Compound & Symmetry & System & Theory & Result \\
\hline
PdPt3Te4 & Cm & -1% biaxial strain in the (010) plane & PBE+D3(BJ) & maximum distance from Pd to its first-shell neighbors 2.709 angstrom; strain perpendicular to the (010) plane 0.944 % \\
CoPd2Au2Cu & No. 6 & (001) in-plane biaxial strain of +1% & PBE & maximum distance from Pd to its first-shell neighbors 2.900 angstrom; strain perpendicular to the (001) plane -0.871 % \\
ordered PdGe0.5Si0.5 & No. 11 & (001) in-plane biaxial strain of +1.2% & PBEsol & maximum distance from Pd to its first-shell neighbors 3.016 angstrom; strain perpendicular to the (001) plane -1.238 % \\
KLaPdO3 & No. 12 & (010) in-plane biaxial strain of +1.6% & PBE & maximum distance from Pd to its first-shell neighbors 2.109 angstrom; strain perpendicular to the (010) plane -0.606 % \\